DFT results

We ran DFT-r2SCAN on Ba2IrGa3 (space group P63/mmc) and found that its interband ε_2 averaged over 800–2500 nm is 28.
When KNa2ThF8 (space group I-4m2) is calculated with DFT-r2SCAN, the main component V_zz of the EFG tensor at K is -0.81 ×10²¹ V/m², the asymmetry parameter of the electric field gradient at K is 0.00, the absolute value of the nuclear quadrupole coupling constant of potassium is 1.18 MHz, the highest nuclear quadrupole resonance frequency of potassium is 0.591 MHz, the main component V_zz of the EFG tensor at Th is -0.14 ×10²¹ V/m² and the asymmetry parameter of the electric field gradient at Th is 0.00.
We ran r2SCAN+rVV10 on C18H22NiO14 (space group P-1) and found that its main component V_zz of the EFG tensor at Ni is 2.31 ×10²¹ V/m², its asymmetry parameter of the electric field gradient at Ni is 0.74, its absolute value of the nuclear quadrupole coupling constant of nickel is 9.06 MHz and its highest nuclear quadrupole resonance frequency of nickel is 4.92 MHz.
We ran DFT-r2SCAN on YAuAl4Ge2 (space group R-3m) (remark: metallic, and in good metals electrons carry most of the heat) and found that its Pugh ratio (K/G) is 1.67, its longitudinal sound velocity is 5.40 km s⁻¹, its transverse elastic wave velocity v_t is 3.12 km s⁻¹, its average speed of sound is 3.46 km s⁻¹, its Debye temperature T_D is 381 K and its κ_L,min is 0.89 W/m·K.
We ran r2SCAN+U on Li2V6O13 (space group C2/m) and found that its E_form is -2.43 eV per atom.
We ran DFT-r2SCAN on Ca2Cu2Ag (space group C2/c) and found that its mean net atomic charge of Ca from Bader analysis is 1.33 e, its mean net atomic charge of Cu from Bader analysis is -0.81 e and its mean net atomic charge of Ag from Bader analysis is -1.04 e.
When YRhPtAu (space group Pmmm) is calculated with DFT-r2SCAN, the electronic density of states at the Fermi level N(E_F) is 0.59 per eV per atom.
When Ca2Cu4GeP3 (space group P-4m2) is calculated with DFT-r2SCAN, the electronic density of states at the Fermi level N(E_F) is 0.31 per eV per atom.
When CaLaMn2O6 (space group Pmn21) is calculated with r2SCAN+U, the mean net atomic charge of Ca from Bader analysis is 1.61 e, the mean net atomic charge of La from Bader analysis is 2.16 e, the mean net atomic charge of Mn from Bader analysis is 1.90 e and the mean net atomic charge of O from Bader analysis is -1.26 e.
We ran r2SCAN+rVV10 on Rb6GaAs3 (space group P21/m) and found that its mean net atomic charge of Rb from Bader analysis is 0.71 e, its mean net atomic charge of Ga from Bader analysis is 0.40 e and its mean net atomic charge of As from Bader analysis is -1.55 e.
When NaNpTiO6 (space group P-31c) is calculated with DFT-r2SCAN, the mean net atomic charge of Na from Bader analysis is 0.91 e, the mean net atomic charge of Np from Bader analysis is 2.91 e, the mean net atomic charge of Ti from Bader analysis is 2.30 e and the mean net atomic charge of O from Bader analysis is -1.02 e.
We ran DFT-r2SCAN on V3Fe2Ru2 (space group R-3m) and found that its density is 8.55 g cm⁻³.
We ran DFT-HSE06 on Se2F (space group P1) and found that its calculated bandgap energy is 1.85 eV.
When Sr3InGaSn2 (space group Imm2) is calculated with DFT-r2SCAN, the In–Ga nearest-neighbor distance is 2.59 Å, the Ga–Sn nearest-neighbor distance is 2.73 Å, the In–Sn nearest-neighbor distance is 2.85 Å, the Sr–Ga nearest-neighbor distance is 3.39 Å and the Sr–Sn nearest-neighbor distance is 3.45 Å.
We ran DFT-r2SCAN on GdCuS2 (space group P21/c) and found that its mean net atomic charge of Gd from Bader analysis is 1.91 e, its mean net atomic charge of Cu from Bader analysis is 0.45 e and its mean net atomic charge of S from Bader analysis is -1.18 e.
We ran r2SCAN+U on ZnNi3(P2O7)2 (space group P21/c) and found that its electron density-of-states effective mass is 22 m₀, its effective density of states in the conduction band at room temperature is 2.5e+21 cm^-3, its energy offset of the next same-spin conduction band is 0.21 eV, its hole effective mass is 16 m₀, its density of states effective mass of holes is 14 m₀ and its 300 K effective density of valence-band states N_V is 1.3e+21 cm^-3.
We ran DFT-r2SCAN on Ba2Pt6SnSb (space group C2/m) and found that its mean net atomic charge of Ba from Bader analysis is 1.40 e, its mean net atomic charge of Pt from Bader analysis is -0.68 e, its mean net atomic charge of Sn from Bader analysis is 0.73 e and its mean net atomic charge of Sb from Bader analysis is 0.53 e.
When GdPdBi (space group F-43m) is calculated with r2SCAN+rVV10, the K_0 is 88 GPa.
We ran DFT-r2SCAN on LiLu2Ir (space group Fm-3m) and found that its ε″ (interband, 0.5 eV) is 28, its ε″ (interband, 0.75 eV) is 24, its ε″ (interband, 1 eV) is 22, its ε″ (interband, 1.25 eV) is 16, its ε″ (interband, 1.5 eV) is 13 and its ε″ (interband, 2 eV) is 8.6.
When LiAlBr4 (lithium tetrabromoaluminate) (space group P-42c) is calculated with r2SCAN+rVV10, the effective mass of electrons in the (001) plane is 0.42 m₀ and the electron effective mass along the c axis is 0.43 m₀.
We ran r2SCAN shifted to the HSE06 gap on LiAlSnO4 (space group Imma) and found that its refractive index in the long-wavelength limit is 1.77, its ε_∞ is 3.13, its RI at 589 nm is 1.79, its birefringence in the long-wavelength limit is 0.045, its birefringence at a wavelength of 589 nm is 0.047 and its Abbe no. is 49.
We ran r2SCAN+rVV10 on C4H10ClNO2 (space group P21/c) and found that its main component V_zz of the EFG tensor at N is 2.63 ×10²¹ V/m², its asymmetry parameter of the electric field gradient at N is 0.11, its absolute value of the nuclear quadrupole coupling constant of nitrogen is 1.30 MHz, its highest nuclear quadrupole resonance frequency of nitrogen is 1.01 MHz, its main component V_zz of the EFG tensor at Cl is 2.58 ×10²¹ V/m² and its asymmetry parameter of the electric field gradient at Cl is 0.65.
We ran r2SCAN+U on weberite-type Na2MgFeF7 and found that its net magnetic moment μ is 0.00 μB per atom.
When Y6CSe5 (space group C2/m) is calculated with DFT-r2SCAN, the plasma frequency is 3.65 eV, the root-mean-square Fermi velocity is 5.38 ×10⁵ m/s, the resistivity–mean free path product (ρλ) is 20.6 ×10⁻¹⁶ Ω m², the minimum unscreened plasma frequency is 3.49 eV, the highest plasma frequency ω_p in any direction is 3.77 eV and the resistivity × MFP along the best axis is 19.8 ×10⁻¹⁶ Ω m².